Formula & Case & Functional & Remark & Result \\
\hline
a-InGaZnO$_{4}$ at a low density of 4.75 g/cm³ & O atom (bonded to 1 In, 1 Ga and 1 Zn at 1.82 to 2.10 Å) (the lower in coupling of 2 such), undefected host, quenched structure no. 8 & LAK on r2SCAN geometries & such values missed their lab check; a learned potential made the glass & NQCC C_Q for ¹⁷O 5.05 MHz \\
amorphous 2:1:2 indium-gallium-zinc oxide & O atom (bonded to 3 In and 1 Ga; 2.97 Å from the defect) at interstitial H (charge -1; as a hydroxyl; nearest metals Zn at 2.4 Å, In at 2.5 Å, Zn at 2.7 Å, Zn at 2.7 Å and In at 2.9 Å) & r²SCAN & such values missed their lab check; a learned potential made the glass; metals trap two of the electrons, and in HSE06 such forms are almost never as stable as charge +1; includes a lasting rearrangement of the glass & NQCC C_Q for ¹⁷O 3.36 MHz; electric-field-gradient (EFG) asymmetry η 0.43 \\
amorphous 3:1:1 indium-gallium-zinc oxide & O atom (bonded to 2 In and 1 Ga; 3.76 Å from the defect) at interstitial H (charge +1; as a hydroxyl; nearest metals Zn at 2.4 Å, Zn at 2.4 Å, In at 2.6 Å, Zn at 2.8 Å and Zn at 2.9 Å) & r²SCAN & such values missed their lab check; a learned potential made the glass & NQCC C_Q for ¹⁷O -3.86 MHz; electric-field-gradient (EFG) asymmetry η 0.82 \\
amorphous 4:2:3 indium-gallium-zinc oxide & O atom (bonded to 3 In and 1 Zn; 3.32 Å from the defect) at interstitial H (charge -1; as H on metal; nearest metals Zn at 1.6 Å, In at 2.1 Å, In at 2.9 Å, In at 3.0 Å and In at 3.1 Å) & r²SCAN & such values missed their lab check; a learned potential made the glass; usually not the lowest form at this charge & NQCC C_Q for ¹⁷O 2.21 MHz; electric-field-gradient (EFG) asymmetry η 0.08 \\
amorphous In-Ga-Zn oxide (In:Ga:Zn = 10:1:1) & O atom (bonded to 2 In and 1 Ga; 3.21 Å from the defect) at an O vacancy (charge 0; the missing O was bonded to 3 In; nearest metals In at 2.0 Å, In at 2.1 Å, In at 2.3 Å, In at 2.9 Å and Zn at 3.2 Å) & LAK on r2SCAN geometries & such values missed their lab check; a learned potential made the glass; it may ionize in a larger cell; the sign means little, as η is near 1 & NQCC C_Q for ¹⁷O -4.19 MHz \\
amorphous In-Ga-Zn oxide (In:Ga:Zn = 1:1:2) & O atom (neighbours Ga at 1.86 Å (which has 4 O), Zn at 2.02 Å (4 O), Zn at 2.10 Å (4 O), In at 2.34 Å (5 O); 2.66 Å from the defect) at interstitial H (charge -1; as H on metal; nearest metals Ga at 1.7 Å, In at 1.9 Å, Zn at 2.7 Å, In at 3.1 Å and Zn at 3.2 Å) & r²SCAN & such values missed their lab check; a learned potential made the glass; usually not the lowest form at this charge; the sign means little, as η is near 1 & NQCC C_Q for ¹⁷O 2.04 MHz; electric-field-gradient (EFG) asymmetry η 0.85 \\